DFT-r2SCAN gives SrPdSnSi2 [I4mm] a CIELAB lightness L* of 76, a CIELAB a* (+ red, − green) of 1, a CIE b* of -4 and a CIELAB chroma of 4.

DFT-r2SCAN predicts that ordered Hf0.5Ti1.5CSb [P3m1] has a CIELAB lightness L* of 77, a CIELAB a* (+ red, − green) of 3, a CIE b* of 12 and a CIELAB chroma of 13.

DFT-r2SCAN gives ordered RhSn0.75Si0.25 [Pm] a CIELAB lightness L* of 78, a CIELAB a* (+ red, − green) of -1, a CIE b* of 5 and a CIELAB chroma of 5.

DFT-r2SCAN predicts that La2Pd4Ge3Sb [P-4m2] has a CIELAB lightness L* of 75, a CIELAB a* (+ red, − green) of -5, a CIE b* of 10 and a CIELAB chroma of 12.

DFT-r2SCAN predicts that V2Mo [C2/m] has a CIELAB lightness L* of 82, a CIELAB a* (+ red, − green) of -1, a CIE b* of 4 and a CIELAB chroma of 4.

DFT-r2SCAN gives CaMgAl [Imma] a CIELAB lightness L* of 85, a CIELAB a* (+ red, − green) of 2, a CIE b* of 7 and a CIELAB chroma of 8.

DFT-r2SCAN gives CoNi [P-6m2] a CIELAB lightness L* of 88, a CIELAB a* (+ red, − green) of -4, a CIE b* of 2 and a CIELAB chroma of 5.

DFT-r2SCAN predicts that Hf4IrAs [P4/mcc] has a CIELAB lightness L* of 75, a CIELAB a* (+ red, − green) of 4, a CIE b* of 1 and a CIELAB chroma of 4.

DFT-r2SCAN predicts that Ni5Zn2Sb [I4/mmm] has a CIELAB lightness L* of 80, a CIELAB a* (+ red, − green) of 0.00, a CIE b* of 14 and a CIELAB chroma of 14.

DFT-r2SCAN predicts that SrSn4 [Imma] has a CIELAB lightness L* of 89, a CIELAB a* (+ red, − green) of -1, a CIE b* of 2 and a CIELAB chroma of 2.

DFT-r2SCAN predicts that Y2IrPtAl4 [Amm2] has a CIELAB lightness L* of 78, a CIELAB a* (+ red, − green) of 1, a CIE b* of 6 and a CIELAB chroma of 6.

r²SCAN+rVV10 predicts that KEuGeS4 [P2_1] has a CIELAB lightness L* of 43, a CIELAB a* (+ red, − green) of 2, a CIE b* of -6 and a CIELAB chroma of 6.